First-principles data

According to HSE06, MgTa2Se3S [Pmn21] (remark: doubtful: it includes the strain energy of another functional's geometry) has a mixing energy relative to MgTa2S4 and MgTa2Se4 in the Pnnm structure of 6.998 meV/atom.